DFT results

formula & symmetry & system & theory & remark & surface energy [J m-2] \\
\hline
Mo$_2$W$_2$V$_7$(100) surface & C2/m, no. 12 & t$_{film}$ = 10.8 Å & HSE06 & doubtful: it includes the strain energy of another functional's geometry & 3.2 \\
Ga$_4$SiO$_8$(110) surface & C2/m, no. 12 & t$_{film}$ = 8.5 Å & TM & doubtful: it includes the strain energy of another functional's geometry & 1.4 \\
AlGa$_4$PSb$_4$(100) surface & Imm2, no. 44 & t$_{film}$ = 8.5 Å & rev-vdW-DF2 & doubtful: it includes the strain energy of another functional's geometry & 0.6 \\
AlAu$_2$Sr$_2$(100) surface & Fdd2, no. 43 & t$_{film}$ = 5.4 Å & r2SCAN+D4+SOC & doubtful: it includes the strain energy of another functional's geometry & 0.8 \\
CoMnO$_4$(110) surface & Imma, no. 74 & t$_{film}$ = 4.0 Å & PBEsol & - & 0.9 \\
Zr2AuC & Cmcm & (001) surface, 4.7 Å film & r2SCAN & - & 1.6 \\
GaMg(11-20) surface & P-6m2, no. 187 & t$_{film}$ = 9.5 Å & HSE12 & doubtful: it includes the strain energy of another functional's geometry & 0.7 \\
PtCo$_2$(100) surface & C2/m, no. 12 & t$_{film}$ = 15.4 Å & EAM (force field) & - & 2.8 \\
YHfCoAs2 & P63mc & (11-20) surface, 8.0 Å film & r2SCAN & - & 1.7 \\
AlRu$_4$Ta$_2$Ti(110) surface & P4/mmm, no. 123 & t$_{film}$ = 6.6 Å & r2SCAN+SOC & doubtful: it includes the strain energy of another functional's geometry & 2.6 \\
Co$_3$RuNb$_2$(10-10) surface & P6$_3$/mmc, no. 194 & t$_{film}$ = 12.4 Å & HSE06 & doubtful: it includes the strain energy of another functional's geometry & 2.2 \\
Bi$_2$Sn$_2$Cu$_3$Au(11-20) surface & P3m1, no. 156 & t$_{film}$ = 8.6 Å & PET-OMat-S (machine-learned potential) & - & 0.6 \\
AgCeSi$_2$(001) surface & Cmcm, no. 63 & t$_{film}$ = 8.3 Å & PBEsol & - & 1.4 \\
Pb4GeTe5 & I4 & (110) surface, 14.2 Å film & r2SCAN & - & 0.3 \\
Sc4Ge2O & I4/mmm & (100) surface, 6.2 Å film & LDA & doubtful: it includes the strain energy of another functional's geometry & 1.6 \\
Sn$_2$In$_3$Au$_3$(110) surface & Pmm2, no. 25 & t$_{film}$ = 7.1 Å & HSE06 & doubtful: it includes the strain energy of another functional's geometry & 0.4 \\